DFT results

C3Si2Ti in #25 by TPSSh -> computed minimum direct energy gap 2.043 eV
Cd4MgS2Se3 in #44, -1.5% biaxial strain in the (001) plane by r2SCAN0 -> computed minimum direct energy gap 2.892 eV
AgBrCl3Ga in #1 by HSE06 -> computed minimum direct energy gap 4.740 eV
ScTaO4 in C2/c, -3.6% biaxial strain in the (001) plane, other dimensions held by r2SCAN -> computed minimum direct energy gap 4.419 eV
Ba2Br6KTl in #146 by B3PW91 -> computed minimum direct energy gap 5.716 eV
chalcopyrite zinc tin phosphide, +0.8% biaxial strain in the (100) plane by SCAN+rVV10 -> computed minimum direct energy gap 0.996 eV; vs experimental value: unstrained ZnSnP2 (chalcopyrite, I-42d): band gap = 1.66 eV (at Γ)
Rb2AuCl in Cmcm, -1.2% uniaxial strain along [010] by optB86b-vdW -> computed minimum direct energy gap 0.565 eV
tetragonal silver gallium sulfide, +1.2% uniaxial strain along [110] by HSE06 -> computed minimum direct energy gap 2.230 eV, E_strain 0.623 meV atom⁻¹, σ_uniaxial (tensile > 0) 0.763 GPa; vs experimental value: unstrained AgGaS2 (chalcopyrite, I-42d): band gap = 2.73 eV (300 K)
hexagonal GST-147, -0.75% uniaxial strain along [11-20] by optB86b-vdW -> computed minimum direct energy gap 0.269 eV
In2BiSbS6 in Pmn21, +0.75% biaxial strain in the (100) plane by RS-DDH -> computed minimum direct energy gap 2.533 eV
Y6MoO12 in R-3, -1.5% uniaxial strain along [11-20] by PBEsol -> computed minimum direct energy gap 2.376 eV
Mg2O3Zn in #71, +1.6% uniaxial strain along [001] by AM05 -> computed minimum direct energy gap 3.429 eV
A-type yttrium oxide, +0.75% uniaxial strain along [1-100] by M06-SX -> computed minimum direct energy gap 6.340 eV; vs experimental value: unstrained Y2O3 (Ia-3): band gap = 5.8 eV
selenium dioxide in #26, +2% uniaxial strain along [010] by DD-r2SCANH -> computed minimum direct energy gap 6.706 eV
4H-tin disulfide in #186 by PBEsol+D3 -> computed minimum direct energy gap 1.475 eV; vs experimental value: SnS2 (CdI2 type, P-3m1): smallest direct gap = 2.88 eV (single crystal, forbidden direct transitions, optical absorption)
LiLuNiSn in #216, +1% biaxial strain in the (001) plane by HSE06 -> computed minimum direct energy gap 1.038 eV, E_strain 1.808 meV atom⁻¹, mean in-plane normal stress in the tension-positive convention 1.711 GPa
Ga4MgO8Zn in #160 by HSE06 -> computed minimum direct energy gap 4.031 eV; vs experimental value: Zn0.5Mg0.5Ga2O4 (alloy, spinel, Fd-3m): optical gap = 4.75 eV (single crystal, 298 K, direct, from α² extrapolation, optical absorption)
CsK2SbO4 in I-42m, at 5 GPa by HSE06 -> computed minimum direct energy gap 4.843 eV
AsO6SbSc2 in #160, +1.6% biaxial strain in the (10-10) plane, other dimensions held by r2SCAN-L -> computed minimum direct energy gap 4.082 eV
half-Heusler ScPtSb in F-43m by HSE06 -> computed minimum direct energy gap 1.489 eV
gallium nitride by PBEsol -> computed minimum direct energy gap 1.912 eV; vs experimental value: band gap = 3.4 eV (bulk)
magnesium orthogermanate in #74 by HISS -> computed minimum direct energy gap 6.242 eV; vs experimental value: Mg2GeO4 (spinel, Fd-3m): optical gap = 5.1 eV (film, spectroscopic ellipsometry)
C2F6S in #11, at 2 GPa by DD-r2SCANH -> computed minimum direct energy gap 9.715 eV
As5Ga4In in #119 by evGW@r2SCAN -> computed minimum direct energy gap 1.259 eV; vs experimental value: Ga0.8In0.2As (alloy, F-43m): band gap = 1.13 eV (film, 300 K, direct, epitaxial single crystal on (100) GaAs, n = 1e17 to 1e18 cm-3, electroreflectance)
PdSrTe in #216 by QSGW -> computed minimum direct energy gap 1.143 eV
Mg2Si in Fm-3m, +3% biaxial strain in the (110) plane, other dimensions held by B3LYP -> computed minimum direct energy gap 2.460 eV, E_strain 15.88 meV atom⁻¹, mean in-plane normal stress in the tension-positive convention 3.681 GPa; vs experimental value: unstrained Mg2Si (Fm-3m): smallest direct gap = 2.17 eV
Mo3S2Se3Te in #1 by HSE06 -> computed minimum direct energy gap 0.890 eV
KNa2O4P in #121 by r2SCAN -> computed minimum direct energy gap 5.282 eV
rhombohedral BaTiO3 in R3m, -1.6% biaxial strain in the (11-20) plane by HSE06 -> computed minimum direct energy gap 4.018 eV; vs experimental value: unstrained BaTiO3 (P4mm): smallest direct gap = 3.05 eV (298 K, optical absorption)
HfO4Zn2 in #65 by PBE0 -> computed minimum direct energy gap 4.777 eV, shear modulus (VRH average) 61.69 GPa, polycrystalline Young's modulus (Hill) 165.3 GPa, ν_VRH 0.340, polycrystalline P-wave velocity 5.856 km s⁻¹, aggregate shear-wave velocity VS 2.885 km s⁻¹
CsH2KS2 in #6, -1% biaxial strain in the (100) plane by evGW@r2SCAN -> computed minimum direct energy gap 6.407 eV
rhombohedral indium monoselenide, -1% uniaxial strain along [1-100] by TASK -> computed minimum direct energy gap 1.663 eV; vs experimental value: unstrained InSe (rhombohedral, R3m): smallest direct gap = 1.35 eV